Calculated properties

r2SCAN+rVV10 gives Ca₅In₂Bi₆ [Pbam, #55] a magnetic moment of 0.00 μB/atom.